Computed values

We ran r2SCAN on Co2NiIr [Cmcm] and found that its ΔEf is -0.03 eV per atom.
When Ca7Ta16TeO48 [Cm] is calculated with r2SCAN, the ΔEf is -3.11 eV per atom.